Simulation summary

BaCaMgAsP (Cmc21) by r²SCAN+rVV10 → n-type DOS effective mass 0.49 m₀, 300 K effective density of conduction-band states N$_{C}$ 8.5e+18 per cm³, energy separation to the next conduction band 1.26 eV, valence-band hole effective mass 0.51 m₀, hole density-of-states effective mass 0.65 m₀, N$_{V}$ (300 K) 1.3e+19 per cm³
Sc$_{3}$MoO$_{7}$ (C222$_{1}$, no. 20) by r²SCAN+U → n-type DOS effective mass 0.77 m₀, 300 K effective density of conduction-band states N$_{C}$ 1.7e+19 per cm³, spacing of the two lowest conduction bands in the spin channel of the CBM 0.45 eV, energy offset to the CBM of the other spin channel 0.50 eV, valence-band hole effective mass 2.0 m₀, hole density-of-states effective mass 1.2 m₀
Na$_{3}$Ag$_{3}$P$_{2}$ (R$\bar{3}$m, no. 166) by r2SCAN → n-type DOS effective mass 0.37 m₀, 300 K effective density of conduction-band states N$_{C}$ 5.6e+18 per cm³, energy separation to the next conduction band 0.92 eV, valence-band hole effective mass 0.56 m₀, hole density-of-states effective mass 1.3 m₀, N$_{V}$ (300 K) 3.5e+19 per cm³
SrBe$_{2}$AsP (I4mm, no. 107) by r2SCAN → n-type DOS effective mass 0.89 m₀, 300 K effective density of conduction-band states N$_{C}$ 2.1e+19 per cm³, energy separation to the next conduction band 0.08 eV, valence-band hole effective mass 0.37 m₀, hole density-of-states effective mass 1.3 m₀, N$_{V}$ (300 K) 3.5e+19 per cm³
ReO2F3 (P21/c) by r²SCAN+rVV10 → n-type DOS effective mass 31 m₀, 300 K effective density of conduction-band states N$_{C}$ 4.3e+21 per cm³, energy separation to the next conduction band 0.00 eV, valence-band hole effective mass 29 m₀, hole density-of-states effective mass 19 m₀, N$_{V}$ (300 K) 2.1e+21 per cm³
europic fluoride (EuF$_{3}$) (P$\bar{3}$m1, no. 164) by r2SCAN → n-type DOS effective mass 5.6 m₀, 300 K effective density of conduction-band states N$_{C}$ 3.4e+20 per cm³, energy offset to the CBM of the other spin channel 3.87 eV, valence-band hole effective mass 8.4 m₀, hole density-of-states effective mass 14 m₀, N$_{V}$ (300 K) 1.3e+21 per cm³
Ra$_{2}$ZrSe$_{4}$ (I4/mmm, no. 139) by r²SCAN+rVV10 → n-type DOS effective mass 0.86 m₀, 300 K effective density of conduction-band states N$_{C}$ 2e+19 per cm³, energy separation to the next conduction band 0.86 eV, valence-band hole effective mass 0.92 m₀, hole density-of-states effective mass 2.9 m₀, N$_{V}$ (300 K) 1.2e+20 per cm³
Co$_{2}$Fe$_{3}$W(PO$_{4}$)$_{6}$ (R3, no. 146) by r²SCAN+U → n-type DOS effective mass 14 m₀, 300 K effective density of conduction-band states N$_{C}$ 1.3e+21 per cm³, spacing of the two lowest conduction bands in the spin channel of the CBM 0.00 eV, energy offset to the CBM of the other spin channel 0.21 eV, hole density-of-states effective mass 17 m₀, N$_{V}$ (300 K) 1.7e+21 per cm³
NdDy$_{3}$S$_{6}$ (P2$_{1}$/m, no. 11) by r2SCAN → n-type DOS effective mass 0.84 m₀, 300 K effective density of conduction-band states N$_{C}$ 1.9e+19 per cm³, energy separation to the next conduction band 0.60 eV, valence-band hole effective mass 0.74 m₀, hole density-of-states effective mass 0.99 m₀, N$_{V}$ (300 K) 2.5e+19 per cm³
C$_{5}$H$_{13}$NO (P2$_{1}$/c, no. 14) by r²SCAN+rVV10 → n-type DOS effective mass 3.3 m₀, 300 K effective density of conduction-band states N$_{C}$ 1.5e+20 per cm³, energy separation to the next conduction band 0.02 eV, valence-band hole effective mass 9.9 m₀, hole density-of-states effective mass 8.0 m₀, N$_{V}$ (300 K) 5.7e+20 per cm³
monoclinic WTl2Br4Cl2 (C2/m, no. 12) by r²SCAN+U+rVV10 → n-type DOS effective mass 2.3 m₀, 300 K effective density of conduction-band states N$_{C}$ 8.6e+19 per cm³, spacing of the two lowest conduction bands in the spin channel of the CBM 1.03 eV, valence-band hole effective mass 1.7 m₀, hole density-of-states effective mass 2.6 m₀, N$_{V}$ (300 K) 1.1e+20 per cm³
YCuSe$_{2}$ (P1, no. 1) by r2SCAN → n-type DOS effective mass 0.68 m₀, 300 K effective density of conduction-band states N$_{C}$ 1.4e+19 per cm³, energy separation to the next conduction band 0.57 eV, valence-band hole effective mass 0.63 m₀, hole density-of-states effective mass 0.77 m₀, N$_{V}$ (300 K) 1.7e+19 per cm³